DFT results

When CH3NCH2 adsorbed on W(110) is calculated with r2SCAN+rVV10//rev-vdW-DF2 (remark: the same calculation in rev-vdW-DF2 missed its lab check), the adsorption energy E_ads (negative = bound) is -3.19 eV and the formation energy (gas-phase references: CH4, NH3, H2) is 0.30 eV.

When the recoil ejection of Si(OH) from the surface of α-cristobalite SiO2(101) with 4.9 single silanols per nm² (kick along the outward normal to the group Si(OH) as a whole, which has 3 Si-O bonds to the surface and whose Si lies 1.59 Å below the highest atom, 1.63 nm² cell at 0 K, one trajectory after a recoil of 25.19 eV) is calculated with r2SCAN molecular dynamics, the peak restoring force F_max on Si(OH) is 12.16 eV/Å, the Si(OH) displacement along the outward normal at peak force is 1.03 Å, the angle between the Si(OH) velocity and the surface normal at the moment of escape is 34 degrees, the E_∥ of Si(OH) as it clears the surface is 1.07 eV, the ro-vibrational KE of Si(OH) upon detachment from the surface is 1.15 eV and the kinetic energy of the substrate when the Si(OH) group clears the surface is 2.78 eV.